First-principles data

r²SCAN gives a Ge dangling bond with mixed back-bonding (two Si, one Ge) near SiO₂-covered relaxed Si₀.₇₅Ge₀.₂₅(001) (1.4 Å into the Si0.75Ge0.25 from interface 1, total charge 0, reaction: Ge• + H2O → Ge-OH + H) (remark: one path at one site in one model; the released atom ends up bonded, not free; more than one step, with one saddle converged; not checked against measurements) an apparent activation energy relative to the separated neutral dangling bond and gas-phase H₂O of 1.72 eV.